{"formula": "low-density non-crystalline InGaZnO4 (mass density 4.75 g/cm³)", "case": "In atom (bonded to 5 O; to 6 O without the defect; 2.56 Å from the defect) at an O vacancy holding two H (charge +2; as one H on metal and a hydroxyl; the missing O was bonded to 2 In, 1 Ga and 1 Zn; nearest metals Ga at 1.9 Å, In at 2.2 Å, In at 2.6 Å, Zn at 2.6 Å and Zn at 3.5 Å)", "xc": "LAK on r²SCAN geometries", "remark": "such values missed their lab check, which had only other elements; a learned potential made the glass", "C_Q(¹¹⁵In) [MHz]": 249}